First-principles data

| compound | symmetry | case | functional | remark | result |
|---|---|---|---|---|---|
| LuO3Y | P3m1 | in the unit cell of LaYO3 | HSE06 | - | theoretical lowest direct bandgap 4.868 eV |
| C2SiTi | P63mc | - | PBEsol | - | theoretical VBM–CBM gap 0.99 eV |
| In2SeTe | Cm | biaxially strained by -3.6% in the (001) plane | PBE+D3(BJ) | doubtful | orientationally averaged effective hole mass (harmonic average) 0.290 m_0; strain energy 18.68 meV/atom |
| C2GeSn3 | P63mc | biaxially strained by +1.5% in the (11-20) plane | PBEsol | - | length of lattice vector a 3.785 Å; lattice parameter c 19.51 Å; crystal density 6.300 g/cm³; nearest-neighbor distance averaged over all atoms 2.273 Å; smallest first-neighbour distance of germanium 2.534 Å; largest Ge–ligand distance in the first coordination shell 2.682 Å |
| GeSi9 | Imm2 | - | PBEsol | - | length of lattice vector a 3.863 Å; lattice parameter b 19.28 Å; lattice parameter c 5.450 Å; crystal density 2.662 g/cm³; nearest-neighbor distance averaged over all atoms 2.355 Å; smallest first-neighbour distance of germanium 2.386 Å |
| MoAl2 | I41/amd | +2% biaxial strain in the (001) plane | PBE | - | relative change in the (001) interplanar spacing -2.254 % |
| Cd6SSe2Te3 | P3m1 | - | PBEsol | - | average volume per atom 30.2 Å³/atom |
| BiFe3Ga | R-3m | biaxially strained by -1.6% in the (0001) plane | PBEsol | - | magnetic moment per atom 1.23 Bohr magnetons per atom |
| alpha-titanium | - | (10-10) biaxial strain, ε∥ = -2.4%, ε⊥ = 0 | rev-vdW-DF2 | - | electronic DOS in a window of about ±0.2 eV centered on the Fermi energy 1.014 states/eV per atom; average electron speed at the Fermi level 2.681 10⁵ m/s |
| AlIn3O6 | Cm | - | MACE-MPA-0 (machine-learned potential) | - | heat of formation -1.95 eV per atom |
| Ga3In3N4Sb2 | P3m1 | - | rVV10 | - | electronic DOS in a window of about ±0.4 eV centered on the Fermi energy 0.244 states/eV per atom |
| Hf2WCrN2 | P4mm | - | PET-OMat-S (machine-learned potential) | - | average volume per atom 12.6 Å³/atom |